Within LDA, ordered InP0.5As0.5 in P3m1 is found to have a volume of 26 Å3/atom.

Within r²SCAN, VFe5S8 in Pm (at p = 10 GPa) is found to have a volume of 14 Å3/atom.

CaAg6Ge2 in P4/mmm (+1% isotropic strain within the (001) plane) was studied in PBEsol, where its volume equals 19 Å3/atom.

CCl3F3Ge in C2/m (+1% uniaxial strain along [100]) was studied in SevenNet-l3i5+D3(BJ) (machine-learned potential), where its volume equals 22 Å3/atom.

Ca2CuInO3S in P4/nmm was studied in PBEsol, where its volume equals 15 Å3/atom.

NaCaLuF6 in P3 was studied in r²SCAN, where its volume equals 12 Å3/atom.

YAuAg in I4mm was studied in r²SCAN, where its volume equals 21 Å3/atom.

Co5Cu4Ge2Sb in P3m1 was studied in PBEsol, where its volume equals 12 Å3/atom.